Within PBEsol + Boltzmann transport with a constant mean free path, B33 NiHf in #63 (relaxed using the r2SCAN functional, a the shortest axis and b the longest) (remark: not checked against measurements) is found to have an orbital MR (B ⊥ I, Bλ = 100 T nm, three-axis average) of 0.99 %, an orbital MR (B ⊥ I, Bλ = 1000 T nm, three-axis average) of 34 %, an orbital magnetoresistance with field parallel to current (average of three axes, B times mean free path = 100 T nm) of 0.57 % and an orbital magnetoresistance with field parallel to current (average of three axes, B times mean free path = 1000 T nm) of 17 %. Within r2SCAN molecular dynamics, a lattice As atom given an initial recoil energy in gallium arsenide in #216 (4 Ga nearest neighbours, 144-atom supercell at 0 K, initial velocity ~3° from [110] and 33° from the vector to one of those neighbours, aimed to pass 0.2 Å from the As atom 4.0 Å ahead) is found to have a maximum kinetic energy of any atom other than the PKA at a recoil energy of 6.91 eV of 2.1 eV, a maximum kinetic energy of any atom other than the PKA at a recoil energy of 8.29 eV of 2.4 eV, a maximum kinetic energy of any atom other than the PKA at a recoil energy of 9.95 eV of 2.8 eV, a maximum kinetic energy of any atom other than the PKA at a recoil energy of 11.9 eV of 3.3 eV, a maximum kinetic energy of any atom other than the PKA at a recoil energy of 14.3 eV of 3.8 eV and a maximum kinetic energy of any atom other than the PKA at a recoil energy of 17.2 eV of 4.4 eV. The reaction Mo(PhEt)2 → C16H19Mo* + H* (by C-H scission, on the surface's metal atoms; Mo(PhEt)2 = bis(ethylbenzene)molybdenum) at a full inhibitor layer of butylphosphonic acid (bound by BuPO3H2 → PC4H10O3* + ½ H2; 5.6 per nm²), less one molecule per cell, on bare TiN(100) surface (cell footprint 1.78 nm², gas pressure set to 10 Pa) was studied in transition-state theory on r2SCAN+rVV10 (remark: not checked against measurements; from a constrained structure, not a true saddle; with estimated vibrations), where its log10 γ (γ = reaction probability per collision) at 250 °C equals -31.1. wurtzite GaN containing 12.5 at.% boron relative to total cations (fully relaxed Ga42B6N48 supercell, one special quasi-random structure) was studied in DFT-LDA (remark: not checked against measurements; functionals disagree widely), where its electromechanical coupling factor kt² equals 0.7 %. hydrogen interstitial (H_i) in amorphous In-Ga oxide with In:Ga = 1:1 (180-atom cell, configuration 4) was studied in DD-PBE0 + transition-state theory with r2SCAN prefactors (remark: a learned potential made the glass; the activation energy is too high, to judge by measurements), where its Ea of defect diffusion in charge state +1, 100–400 °C equals 1.33 eV and its Arrhenius pre-exponential of the diffusivity as log10(D0 in cm²/s), q = +1, T = 100–400 °C equals -1.0. RuCp2 adsorbed on Si(111), with one CH3 on each top Si atom (intact molecule, surface coverage 0.87 nm^-2) was studied in HSE06-D3//r2SCAN+rVV10 (remark: not checked against measurements), where its E_ads (negative for stable adsorption) equals -0.42 eV. Within r2SCAN+rVV10, wurtzite Al0.75Sc0.25N containing 2.08 at.% boron relative to total cations (zero stress, one Al35Sc12BN48 special quasirandom structure (SQS), single-domain) (remark: not checked against measurements) is found to have an elastic constant C11 of 333 GPa, an elastic constant C12 of 152 GPa, an elastic constant C13 of 131 GPa, an elastic constant C33 of 248 GPa and an elastic constant C44 of 108 GPa. the aqueous conversion of [Zn(C2H2O2S)(H2O)4] (octahedral, singlet, ligand bound by 1 carboxyl O and 1 thiol S) to [Zn(C2H2O2S)(H2O)3] (trigonal bipyramidal, singlet, ligand bound by 1 carboxyl O and 1 thiol S) (balanced by liquid water; ligand, in any protonation state: thioglycolate) was studied in ωB97M-V/SMD//B3LYP-D4 with no outer waters (remark: not checked against measurements), where its standard ΔG at 25 °C equals -10.2 kJ mol⁻¹. Within ωB97M-V//ωB97X-D3(BJ), the gas-phase formation of TiBr3Cl and BBrCl2 from TiBr4 and BCl3 via ligand exchange (remark: not checked against measurements) is found to have an enthalpy change at 298 K from the separated reactants to the singlet activated complex of step 1 of 2 of 37.8 kJ mol⁻¹. an isolated pair of neutral Co and Ge atoms (lowest electronic state found, classical scattering by the repulsive part of the potential, by centre-of-mass energy) was studied in scalar-relativistic ωB97M-V (remark: not checked against measurements), where its transport cross section at 100 eV equals 3.58 Å², its transport cross section at 300 eV equals 2.26 Å², its transport cross section at 1000 eV equals 1.19 Å² and its transport cross section at 3000 eV equals 0.604 Å². Zr3Al in Pm-3m was studied in r2SCAN meta-GGA (remark: not checked against measurements), where its squared Drude plasma energy equals 14.1 eV². the aqueous cleavage of the Hf-O bond of Hf(OH)3-OAl(OH)2(H2O) (a cluster model of doped or mixed HfO2) by HF with H3O⁺ (3 further explicit waters, etchant at 1 mol/L, its parts already together, a path on which the metal first binds the new group) was studied in ωB97M-V/SMD//B3LYP-D4 (remark: this method missed its lab check; the change with temperature is unreliable; the metal has fewer neighbors than in many solids, so may react far more easily than its film; the metal may hold too few waters; ωB97M-V's barriers on metals are below measured ones; forms with a further bridge, which can be much lower, were left out), where its largest free energy barrier at 80 °C measured from the reactants or any preceding minimum equals 42.4 kJ mol⁻¹ and its log10 of the per-bond transition state theory rate in s⁻¹ at 80 °C with 1 M preformed etchant complex equals 6.6. Within ωB97M-V/SMD//B3LYP-D4, the aqueous cleavage of the Ge-Ge bond of GeH2(GeH3)-GeH3 (a cluster model of germanium) by H3PO4 (3 further explicit waters, etchant at 1 mol/L, direct path with no adduct) (remark: this method missed its lab check; in ωB97M-V/SMD it lies below a neighboring minimum, so is no barrier from that side) is found to have a Gibbs free energy of the second transition state (H transfer) relative to the separated reactants at 25 °C of 152.6 kJ mol⁻¹. hydrogen interstitial (H_i) in a-InGaZnO4 quenched at a rate of 270 K/ps was studied in HISS (remark: a learned potential made the glass; not checked against measurements), where its sample-to-sample standard deviation of the transition level ε(+1/-1) between the lowest-energy sites of the respective charge states, with only the hydride counted at q = -1 equals 0.15 eV. Within PBE0-D3(BJ)//ωB97X-D3(BJ), the gas-phase dissociation iPr-fmd → (CH3)2CHNCH + NiPr (parent molecule: the neutral radical of the N,N'-diisopropylformamidinato ligand) (remark: not checked against measurements) is found to have a BDE(0 K) of 3.67 eV. quartz (silica) in #154 was studied in rev-vdW-DF2 (remark: not checked against measurements), where its formation enthalpy equals -2.89 eV atom⁻¹. When it is measured, the formation enthalpy is -910.94 kJ/mol (alpha, 298 K).